Formula & Case & Method & Remark & Principal ²⁷Al hyperfine value (smallest in size) [MHz] & Principal ²⁷Al hyperfine value (middle in size) [MHz] & Principal ²⁷Al hyperfine value (largest in size) [MHz] \\
\hline
wurtzite aluminium nitride & (Li_Al + C_N) complex, charge -2, spin 1/2, about C3v symmetry, nucleus: Al with 4 N at 1.90 to 1.94 Å, 2.8 Å from the atom with the most spin & HSE06 & the isotropic part lacks core polarization & -6.70 & -9.32 & -9.32 \\